According to r2SCAN+rVV10, K2Ni9In2Sn5 in P-3m1 (remark: the magnetic order is undecided) has a maximum local magnetic moment of 0.13 μB, a spontaneous magnetization of 0.02 T, an abs((N_↑ − N_↓)/(N_↑ + N_↓)) at EF of 29 % and an energy by which FM order is favored over the best competing order of 1 meV per magnetic atom.
According to r2SCAN meta-GGA, KTi9Ta3C8O6 in P31m has a K0 of 106 GPa.